* monolayer WS2 on a polar monolayer of CuBiP2S6, 2×2 on 1×1 cells, the polar layer strained to fit, as the polar layer's dipole switches from away from WS2 to toward it: HSE06 on r2SCAN+rVV10 geometries (remark: not checked against measurements) change in the site-averaged electrostatic potential difference (WS2 minus polar layer) 0.287 V